At the r²SCAN-D4/SMD//B3LYP-D4 level, the aqueous cleavage of the Hf-O bond of Hf(OH)3-OTi(OH)3 (a cluster model of doped or mixed HfO2) by HF with H3O⁺ (3 further explicit waters, etchant at 1 mol/L, its parts already together, a path on which the metal first binds the new group) (remark: this method missed its lab check; in ωB97M-V/SMD it lies below a neighboring minimum, so is no barrier from that side; includes the metal's uptake of water; the metal may hold too few waters; forms with a further bridge, which can be much lower, were left out) shows a relative Gibbs energy of TS2 (2 H transfers, 25 °C, separated reactants = 0) of -89.2 kJ/mol.

According to ωB97M-V/C-PCM//B3LYP-D4, the aqueous cleavage of the Si-N bond of Si(NHSiH3)2F-NHSiH3 (a cluster model of silicon nitride) by water (helped by NH4⁺) (1 M etchant, 3 more waters treated explicitly, associative channel) (remark: this method missed its lab check; in ωB97M-V/SMD it lies below a neighboring minimum, so is no barrier from that side) has a TS2 free energy referenced to the free reactants (H-transfer step, T = 25 °C) of 77.5 kJ/mol and a G(TS3, 2 H transfers) − ΣG(isolated reactants) at 25 °C of 75.5 kJ/mol.

At the PBE0-D3(BJ)/SMD//B3LYP-D4 level, the Ga-O bond-breaking step in the aqueous H3PO4 etching of In, Ga, Zn or Sn oxide (e.g. IGZO or ITO, modeled by the Ga(OH)2(H2O)-OSn(OH)3 cluster) (1 M etchant, 3 more waters treated explicitly, bond from the metal to the incoming group forms first) (remark: this method missed its lab check; no saddle was found, so a constrained structure stands in for it; includes the metal's uptake of water; the metal may hold too few waters; forms with a further bridge, which can be much lower, were left out) shows a Gibbs free energy of TS2 (Ga–O bond cleavage) relative to the separated reactants at 25 °C of -52.6 kJ/mol.

At the PBE0-D3(BJ)/SMD//B3LYP-D4 level, the Si-O bond-breaking step in wet etching of SiO2 (modeled by the SiF3-OSiF3 cluster) by liquid water (neat H₂O, associative path, 3 added explicit H₂O) (remark: this method missed its lab check; in ωB97M-V/SMD it lies below a neighboring minimum, so is no barrier from that side) shows a TS2 free energy referenced to the free reactants (H-transfer step, T = 25 °C) of -10.7 kJ/mol.

At the ωB97M-V/SMD//B3LYP-D4 level, the aqueous cleavage of the Ge-O bond of Ge(GeH3)3-OGeH3 (a cluster model of germanium's native oxide) by OH⁻ (1 M etchant, 3 more waters treated explicitly, associative channel) (remark: this method missed its lab check; no saddle was found, so a constrained structure stands in for it) shows a Gibbs free energy of TS2 (Ge–O bond cleavage) relative to the separated reactants at 25 °C of 34.8 kJ/mol.

At the PBE0-D3(BJ)/SMD//B3LYP-D4 level, the aqueous cleavage of the Si-N bond of Si(OH)3-NH2 (a cluster model of silicon nitride) by NH2OH (by its O) (1 M etchant, 3 more waters treated explicitly, associative channel) (remark: this method missed its lab check; in ωB97M-V/SMD it lies below a neighboring minimum, so is no barrier from that side) shows a TS2 free energy referenced to the free reactants (H-transfer step, T = 25 °C) of 14.4 kJ/mol.

At the ωB97M-V/SMD//B3LYP-D4 level, the breaking of the Ga-P bond in a cluster model of GaP, Ga(OH)2(H2O)-PH2, on reaction with OH⁻ in the aqueous phase (with 4 extra water molecules treated explicitly, 1 mol L⁻¹ etchant, via hydrolysis) (remark: this method missed its lab check; in ωB97M-V/SMD it lies below a neighboring minimum, so is no barrier from that side; includes the metal's uptake of water; the metal may hold too few waters) shows a TS2 free energy referenced to the free reactants (H-transfer step, T = 25 °C) of 17.1 kJ/mol.

According to DLPNO-CCSD(T)/CBS//B3LYP-D4 plus ωB97M-V/SMD solvation, the aqueous cleavage of the Si-O bond of Si(CH3)(OH)2-OH (a cluster model of a low-k organosilicate) by HF with H3O⁺ (3 further explicit waters, etchant at 1 mol/L, its parts already together, associative path) (remark: this method missed its lab check; in ωB97M-V/SMD it lies below a neighboring minimum, so is no barrier from that side) has a Gibbs free energy of TS2 (Si–O bond cleavage) relative to the separated reactants at 25 °C of 17.5 kJ/mol.

According to ωB97M-V/C-PCM//B3LYP-D4, the aqueous cleavage of the Si-O bond of Si(CH2Cl)(OH)2-OSiH3 (a cluster model of a low-k film or a silane's monolayer) by HF with H3O⁺ (reactants plus 3 explicit H2O, preformed etchant complex conc. 1 M, associative mechanism) (remark: this method missed its lab check; in ωB97M-V/SMD it lies below a neighboring minimum, so is no barrier from that side) has a TS2 free energy referenced to the free reactants (H-transfer step, T = 25 °C) of 39.1 kJ/mol.

At the LC-ωPBE-D3(BJ)/SMD//B3LYP-D4 level, the aqueous cleavage of the Si-Si bond of SiF-Si at a corner of a ten-atom cage cut from silicon and capped with H, as on a (111) face (a cluster model of silicon) by OH⁻ (3 further explicit waters, etchant at 1 mol/L, associative path) (remark: this method missed its lab check; no saddle was found, so a constrained structure stands in for it) shows a Gibbs free energy ΔG at 25 °C of the second transition state, in which the Si–Si bond breaks, referenced to infinitely separated reactants of 28.8 kJ/mol.

According to ωB97M-V/SMD//B3LYP-D4, the aqueous cleavage of the Ge-F bond of [GeF5-F]²⁻ by water (3 further explicit waters, in pure water, dissociative path) (remark: this method missed its lab check; in ωB97M-V/SMD it lies below a neighboring minimum, so is no barrier from that side; continuum solvation is poor at so high a charge) has a G(TS2) − ΣG(isolated reactants) for the Ge–O bond-forming step at 25 °C of 83.1 kJ/mol.

According to LC-ωPBE-D3(BJ)/SMD//B3LYP-D4, Si(OH)2-Si bond cleavage on model Si(100) (edge of a Si10 cage, H caps, etchant: OH⁻, solvent: water) (1 M etchant, 3 more waters treated explicitly, associative channel) (remark: this method missed its lab check; in ωB97M-V/SMD it lies below a neighboring minimum, so is no barrier from that side) has a Gibbs free energy ΔG at 25 °C of the second transition state, in which the Si–Si bond breaks, referenced to infinitely separated reactants of 19.3 kJ/mol.